Crystal, Theory, Result
Be–P complex in Al8Ga28N36, VASP (PBE+U), level above the valence edge 0.8698 eV; DLTS peak temperature 383 K; luminescence energy 2.48 eV; radiative electron capture coefficient 0.953 10⁻¹³ cm³/s
10-nm-thick Ca-doped Ga18In18N36, VASP (HSE06 on PBE+U geometries), level above the valence edge 0.5262 eV; barrier to electron capture 0.221 eV; log10 of the SRH lifetime -6.94 s
Sb impurity in Al8Ga28N36, VASP (PBE+U), level above the valence edge 0.9461 eV; barrier to hole capture 0.360 eV; log10 of the hole capture coefficient -10.3 cm³/s; DLTS peak temperature 552 K
C in Al9Ga27N36, "HSE06 with charge correction, and PBE+U band edges corrected to HSE06", level above the valence edge 1.138 eV
Na–O complex in AlN, VASP (PBE+U), level above the valence edge 1.612 eV; barrier to hole capture 0.665 eV; log10 of the hole capture coefficient -9.57 cm³/s; radiative electron capture coefficient 0.178 10⁻¹³ cm³/s
10-nm-thick Sr-doped Ga25In11N36, VASP (PBE+U), level above the valence edge 0.7549 eV; log10 of the SRH lifetime -3.88 s; log10 of the internal quantum efficiency at 10 A/cm² 1.92 %
Ca–O complex in Al27Ga9N36, VASP (PBE+U), level above the valence edge 0.5738 eV; log10 of the hole capture coefficient -8.01 cm³/s; radiative electron capture coefficient 1.02 10⁻¹³ cm³/s
Hg impurity in GaN, VASP (HSE06 on PBE+U geometries), level above the valence edge 0.9931 eV; DLTS peak temperature 569 K; luminescence energy 2.06 eV; radiative electron capture coefficient 0.360 10⁻¹³ cm³/s
P in Al15Ga21N36, VASP (PBE+U), level above the valence edge 0.2442 eV; log10 of the hole capture coefficient -6.50 cm³/s; DLTS peak temperature 120 K; luminescence energy 3.62 eV
Sr impurity in Ga30In6N36, "HSE06 with charge correction, and PBE+U band edges corrected to HSE06", level above the valence edge 0.9406 eV
30-nm-thick Ba-doped Al6Ga16In14N36, "HSE06 with charge correction, with the valence edge from PBE+U shifted to HSE06", level above the valence edge 1.141 eV
10-nm-thick C-doped Ga19In17N36, VASP (PBE+U), level above the valence edge 0.7989 eV; barrier to electron capture 0.300 eV; log10 of the SRH lifetime -6.46 s; internal quantum efficiency at 1000 A/cm² 45.7 %